Rb2NpO2Br4 (C2/m) / r²SCAN+rVV10 shifted to the HSE06 gap / zero-frequency electronic refractive index: 1.80 / electronic contribution to the dielectric constant: 3.24 / 589 nm refractive index: 1.86 / optical birefringence (λ → ∞): 0.107 / birefringence value (Δn) at λ = 589 nm: 0.168 / direct absorption onset at α = 1 μm⁻¹: 3.09 eV
SrCaSn2Te4 (P2/m) / r²SCAN+rVV10 shifted to the HSE06 gap / zero-frequency electronic refractive index: 3.28 / electronic contribution to the dielectric constant: 10.8 / 589 nm refractive index: 4.21 / optical birefringence (λ → ∞): 0.117 / birefringence value (Δn) at λ = 589 nm: 0.505 / direct absorption onset at α = 1 μm⁻¹: 1.85 eV
K2TcOCl5 (Pnma) / r²SCAN+rVV10 shifted to the HSE06 gap / zero-frequency electronic refractive index: 1.88 / electronic contribution to the dielectric constant: 3.53 / 589 nm refractive index: 1.96 / optical birefringence (λ → ∞): 0.018 / birefringence value (Δn) at λ = 589 nm: 0.012 / direct absorption onset at α = 1 μm⁻¹: 2.32 eV
Na2In2Te3S (C2) / r²SCAN+rVV10 shifted to the HSE06 gap / zero-frequency electronic refractive index: 2.40 / electronic contribution to the dielectric constant: 5.77 / 589 nm refractive index: 2.67 / optical birefringence (λ → ∞): 0.113 / birefringence value (Δn) at λ = 589 nm: 0.074 / direct absorption onset at α = 1 μm⁻¹: 2.35 eV